Computed values

## elementary step CH<sub>3</sub>NH* + * → CH<sub>3</sub>N* + H* on C54-TiSi<sub>2</sub>(111) with Si termination
harmonic transition-state theory on r2SCAN+rVV10//rev-vdW-DF2 results
remark: the same calculation in rev-vdW-DF2 missed its lab check on barriers
log10 of the forward rate constant in s⁻¹ (200 °C): 3.1
log10 of the forward rate constant in s⁻¹ (300 °C): 4.9
log10 of the forward rate constant in s⁻¹ (400 °C): 6.1
log10 of the backward rate constant in s⁻¹ (300 °C, per site at unit coverages): 4.1

## wurtzite CoO(0001) with 5.7 bridging OH per nm² (a model of native cobalt oxide), MoCl5 adsorbed on a full inhibitor layer of aniline (bound by aniline + OH* → C6H6N* + H2O; 3.6 per nm²), lateral cell area: 1.40 nm²
transition-state theory on r2SCAN+rVV10 results
remark: not checked against measurements; it binds more strongly between the inhibitors; the adsorbed precursor is ionized, so this holds only at about one per cell; with estimated vibrations
Arrhenius activation energy of molecular desorption (400 °C): 1.73 eV
log10 of the prefactor of molecular desorption in s⁻¹ (400 °C): 16.2
log10 of the rate constant of molecular desorption in s⁻¹ (250 °C): -0.4
log10 of the rate constant of molecular desorption in s⁻¹ (400 °C): 3.3
log10 of the rate constant of molecular desorption in s⁻¹ (550 °C): 5.7

## gas-phase reaction FeCpEt(CO)2 → FeCp(CO)2 + Et
a collision-limit estimate on r2SCAN-D4//PBE0-D3(BJ) results
remark: not checked against measurements
log10 of an upper bound on the high-pressure rate constant in s⁻¹ (200 °C): 2.8
log10 of an upper bound on the high-pressure rate constant in s⁻¹ (300 °C): 5.9
log10 of an upper bound on the high-pressure rate constant in s⁻¹ (400 °C): 8.0

## interstitially incorporated N<sub>2</sub> molecule in amorphous-phase In<sub>2</sub>O<sub>3</sub>, vs. gas-phase N<sub>2</sub>, Fermi level set to the CB edge, site by a void, relaxed structure for q = 0: N<sub>2</sub> molecule, zero metal coordination on each N
HSE06 (relaxed in HSE06) results
remark: a learned potential made the glass; not checked against measurements; without dispersion; one site in one model
formation energy (charge 0): 1.11 eV

## Ni(CH<sub>2</sub>CHCH) adspecies on the Si termination of NiSi<sub>2</sub>(111)
rev-vdW-DF2 results
shortest bond from adsorbate Ni to surface Si: 2.19 Å
shortest bond from adsorbate Ni to surface Ni: 2.50 Å
shortest bond from adsorbate C to surface Si: 1.90 Å
longest Ni-C bond length within the adsorbate: 2.08 Å
C-H bond length within the adsorbate: 1.10 Å
longest C-C bond length within the adsorbate: 1.52 Å

## Rb4Au7Sn2 (R-3m), r2SCAN structure
LAK results
mean Fermi velocity: 5.37 ×10⁵ m/s

## Si-centred dangling bond with C₃ back-bonds near the nitrogen-incorporated SiO<sub>2</sub>/4H-SiC polar-face interfaces, 0.7 Å into the 4H-SiC from interface 1, the Si face, (0001), of 4H-SiC against nitrided SiO2, total charge 0, reaction: Si-H → bare Si + H in a nearby bond
HSE06 results
remark: one path at one site in one model; the bonds that change differ from those named; this method missed its lab check
forward barrier: 4.34 eV
reverse barrier: 0.39 eV
reaction energy (final less initial state): 3.95 eV

## second transition state in the aqueous oxidation of the Si-Si bond of Si(OH)F-Si on an edge of a ten-atom cage cut from silicon and capped with H, as on a (100) face (a cluster model of silicon) by HO2⁻, 3 further explicit waters, etchant at 1 mol/L, multistep oxidation; at this point: Si-O forms, Si-Si breaks, O-O breaks and H transfer
B3LYP-D4/C-PCM results
Si-Si distance (bond to the leaving group): 2.491 Å
magnitude of the imaginary frequency: 371 cm-1

## gallium dangling bond back-bonded to three nitrogen atoms near the interface of Al<sub>2</sub>O<sub>3</sub> with the (0001) surface of Al<sub>0.25</sub>Ga<sub>0.75</sub>N, 0.9 Å into the Al0.25Ga0.75N from interface 1, the Ga face, (0001), of Al0.25Ga0.75N against Al2O3, total charge +1, reaction: Ga-H + H on an anion → bare Ga + H2
HSE06 results
remark: one path at one site in one model; not checked against measurements
energy of the initial state relative to the neutral dangling bond alone, H2 in the gas and a hole at the valence edge of Al0.25Ga0.75N: -2.59 eV
energy of the transition state relative to the neutral dangling bond alone, H2 in the gas and a hole at the valence edge of Al0.25Ga0.75N: -2.46 eV
energy of the final state relative to the neutral dangling bond alone, H2 in the gas and a hole at the valence edge of Al0.25Ga0.75N: -2.69 eV

## gaseous NiBr, name: nickel monobromide
ωB97X-D3(BJ) results
Hirshfeld charge on the Ni atom: 0.30 e
Hirshfeld charge on the Br atom: -0.30 e
Hirshfeld spin population on the Ni atom: 1.00
Hirshfeld spin population on the Br atom: 0.00

## CH<sub>4</sub> adsorbed on the α-cristobalite SiO<sub>2</sub> (101) surface (4.9 single silanols nm⁻²), not dissociated, surface concentration 0.61E14 cm-2
r2SCAN+rVV10 results
remark: this method missed its lab check
adsorption energy (negative if bound): -0.17 eV

## (0001) surface of ruthenium carrying 6.0 Cl per nm² on the terrace, etch step *RuCl3 + *Cl → RuCl4(g) (the Ru is an adatom, and takes Cl from the terrace), lateral cell area of 1.01 nm²
RPBE//r2SCAN+rVV10 results
remark: not checked against measurements; a structure isn't fully relaxed; the open-shell product is less sure
overall barrier (largest rise from any state to a later one, desorption included): 2.40 eV

## gas-phase reaction Si(nPr)Cl3 + HF → Si(nPr)FCl2 + HCl
ωB97M-V//PBE0-D3(BJ) results
reaction enthalpy at 298 K: -48.7 kJ/mol
Gibbs energy of reaction at 298 K and 1 bar: -49 kJ/mol
Gibbs energy of reaction at 500 K and 1 bar: -50 kJ/mol
Gibbs energy of reaction at 700 K and 1 bar: -50 kJ/mol

## hydrolytic B-O cleavage of B(OH)<sub>2</sub>-OSi(OH)<sub>3</sub> (a cluster representing borosilicate glass) by aqueous acid (H<sub>3</sub>O⁺), no further explicit waters, etchant at 1 mol/L, associative path
PBE0-D3(BJ)/SMD//B3LYP-D4 results
remark: this method missed its lab check; in ωB97M-V/SMD it lies below a neighboring minimum, so is no barrier from that side; with so few waters the separated reactants lie too high, so the etchant seems too reactive
Gibbs energy of the second transition state relative to the separated reactants (B-O breaks, 25 °C): 49.6 kJ/mol

## Rh (Fm-3m), [011] step on the (100) surface, no reconstruction, monolayer-high, from the (5 -1 1) vicinal surface with 6.7 Å wide terraces
PBEsol results
remark: such dipoles came out smaller than the few measured ones
step dipole moment per period (positive if it lowers the work function): 0.097 D

## amorphous indium gallium zinc oxide with an atomic ratio of In:Ga:Zn = 5:1:6, O vacancy holding one H (charge 0; as H on metal; the missing O was bonded to 2 In and 2 Zn; nearest metals Zn at 1.9 Å, Zn at 2.1 Å, In at 2.1 Å, In at 2.3 Å and In at 3.7 Å)
LAK on r2SCAN geometries results
remark: not checked against measurements; a learned potential made the glass; this form is never the stable one in HSE06
standard deviation of the whole ESR pattern from In, Ga and H hyperfine splittings: 229.0 mT
standard deviation of the whole ESR pattern from In, Ga and H hyperfine splittings (without the nucleus that adds most): 122.2 mT
participation ratio of the spin (as a share of a cell of about 160 atoms): 0.068

## MoO<sub>2</sub>Cl<sub>2</sub>(ads) → MoO<sub>2</sub>Cl(ads) + Cl(ads) on Mo(110) at a Cl precoverage of 5.3 nm⁻², simulation cell of 1.12 nm² in the surface plane
optB88-vdW//rev-vdW-DF2 results
remark: the same calculation in rev-vdW-DF2 missed its lab check on clean surfaces' barriers; the layer rearranges into a higher form than its reference, and a lower one may exist
energy of the transition state relative to the gas-phase reactant: -3.41 eV
energy of the transition state less that on the clean surface, both relative to the gas: 1.06 eV

## uncovered (111) face of copper, F atom (bonded to Al, and to Cu of the surface; one of 2 alike) of intact adsorbed AlF3, 1.14 nm⁻² coverage
r2SCAN ΔSCF on r2SCAN+rVV10 geometries results
remark: not checked against measurements
core-level F 1s binding-energy shift (relative to F bonded to Al in gaseous AlF3, after adding the adsorbate-free surface's work function): -4.05 eV
initial-state part of the F 1s shift (relative to F bonded to Al in gaseous AlF3, after adding the adsorbate-free surface's work function): -0.67 eV
final-state (screening) part of the F 1s shift (relative to F bonded to Al in gaseous AlF3, after adding the adsorbate-free surface's work function): -3.38 eV

## CaF<sub>2</sub>(111) facet, top Ca atom (originally bonded to 7 F) carrying 2 acac (the surface has 2 F fewer), lateral cell area of 1.52 nm²
r2SCAN+rVV10 results
remark: crowded by its periodic images
Bader charge of the Ca atom: 1.70 e
total Bader charge of the ligands: -1.70 e
outward displacement of the Ca atom: 0.12 Å
length of the Ca atom's shortest bond to the surface: 2.33 Å
number of the Ca atom's remaining bonds to the surface: 6

## tetragonal Mo5Si3 (I4/mcm), r2SCAN structure
r2SCAN + Boltzmann transport with a constant mean free path results
remark: this method missed its lab check; the bands' parts of the mean Hall coefficient nearly cancel, so unequal scattering could change even its sign
ordinary weak-field Hall coefficient at 295 K (negative if electron-like) (field along a): -2.77 ×10⁻¹⁰ m³/C
ordinary weak-field Hall coefficient at 295 K (negative if electron-like) (field along c): 0.867 ×10⁻¹⁰ m³/C
ordinary weak-field Hall coefficient at 295 K (negative if electron-like) (averaged over directions): -1.56 ×10⁻¹⁰ m³/C

## (110) surface of tungsten carrying 3.5 Cl per nm² on the terrace, etch step *WCl3 + *Cl → WCl4(g) (the W is an adatom, and takes Cl from the terrace), lateral cell area of 1.13 nm²
rev-vdW-DF2//r2SCAN+rVV10 results
remark: not checked against measurements; a structure isn't fully relaxed; the open-shell product is less sure
desorption energy of the gaseous product: 5.45 eV

## amorphous indium gallium zinc oxide with an atomic ratio of In:Ga:Zn = 1:1:4, O atom (bonded to 2 In and 1 Zn at 1.93 to 2.16 Å), defect-free quenched configuration #1
r2SCAN with semicore states results
remark: such values missed their lab check; a learned potential made the glass
quadrupole coupling C_Q of ¹⁷O: 2.96 MHz

## amorphous HfO2 with 6.7 OH per nm², C atom (bonded to H, O and C) of intact adsorbed benzaldehyde, coverage 0.84 per nm²
r2SCAN+rVV10 results
remark: one small patch, and a learned potential made the glass
bond length C-H: 1.10 Å
bond length C-O: 1.23 Å
bond length C-C: 1.45 Å
height above the adsorbate-free surface's top heavy atom: -1.2 Å

## Al<sub>2</sub>Ti (Cmmm), V<sub>Al</sub>, the 4j Al site, with the a axis shorter than b
RPBE + dilute-defect thermodynamics results
remark: not checked against measurements
effective formation energy at low temperature (stoichiometric crystal): 2.08 eV